Calculated properties

formula, symmetry, system, method, remark, result
Sr2ZnO3, Immm, -, r2SCAN, has imaginary modes, electronic permittivity 4.03; refractive index 2.01; birefringence 0.128; reflectance below the gap 0.112; electronic polarisability 10.7 Å³ per formula unit; highest polar longitudinal frequency 593 cm-1
CoB (cobalt boride), Pnma, -, r2SCAN, -, thermal expansion at 300 K (a) 12.0 ppm/K; thermal expansion at 300 K (b) 2.0 ppm/K; thermal expansion at 300 K (c) 8.5 ppm/K
Ca2NbWO6 (calcium niobium tungsten oxide), P21/c, -, r2SCAN+U, -, mean on site force constant (Ca) 113 N/m; mean on site force constant (Nb) 461 N/m; mean on site force constant (W) 402 N/m; mean on site force constant (O) 190 N/m
LaAuAl3 intermetallic, I4mm, -, r2SCAN, -, plasma energy (a) 4.3 eV; plasma energy (c) 4.0 eV
Co5Ir intermetallic, Amm2, -, PBEsol, -, "plasma energy (carriers by spin, majority) 3.6 eV; states at Fermi level (carriers by spin, majority) 0.51 per eV per atom; electron phonon coupling lambda (carriers by spin, majority) 0.35; transport electron phonon coupling (carriers by spin, majority) 0.40; plasma energy (carriers by spin, minority) 3.6 eV; states at Fermi level (carriers by spin, minority) 0.63 per eV per atom"
LiGaSiO4, Pna21, -, r2SCAN, -, elastic constant (C11) 120 GPa; elastic constant (C12) 52.8 GPa; elastic constant (C13) 31.5 GPa; elastic constant (C22) 91.3 GPa; elastic constant (C23) 28.8 GPa; elastic constant (C33) 124 GPa
AgFeO4 (silver iron oxide), P-1, -, r2SCAN+U, -, mean on site force constant (Ag) 233 N/m; mean on site force constant (Fe) 339 N/m; mean on site force constant (O) 208 N/m
BaTbAgTe3, Cmcm, -, r2SCAN+rVV10, -, "rms displacement at 298 K (Tb, a) 0.100 Å; rms displacement at 298 K (Tb, b) 0.110 Å; rms displacement at 298 K (Tb, c) 0.104 Å; rms displacement at 298 K (Te, a) 0.103 Å; rms displacement at 298 K (Te, b) 0.108 Å; rms displacement at 298 K (Te, c) 0.107 Å"
Ba3Cl2O5Tb2, I4/mmm, n-type carriers, r2SCAN+SOC, -, Seebeck coefficient at 300 K (doping 1e+18 per cm³) -452 μV/K; Seebeck coefficient at 300 K (doping 1e+19 per cm³) -258 μV/K; Seebeck coefficient at 300 K (doping 1e+20 per cm³) -97 μV/K; Seebeck coefficient at 300 K (doping 1e+21 per cm³) -26 μV/K
Bi2MgPtO6 (bismuth magnesium platinum oxide), P21/c, -, r2SCAN+SOC, -, undoped conductivity over relaxation time (900 K) 0.00037 ×10¹⁸ per Ω m s
V8N, P42/mnm, at 600 K, r2SCAN, -, frequency below which heat is carried in 100 nm grains (50%) 154 cm-1; frequency below which heat is carried in 100 nm grains (90%) 236 cm-1
LaHfTaO6 (lanthanum hafnium tantalum oxide), P-31c, hole transport, HSE06+SOC, -, Seebeck coefficient at 900 K (doping 1e+18 per cm³) 822 μV/K; Seebeck coefficient at 900 K (doping 1e+19 per cm³) 624 μV/K; Seebeck coefficient at 900 K (doping 1e+20 per cm³) 426 μV/K; Seebeck coefficient at 900 K (doping 1e+21 per cm³) 231 μV/K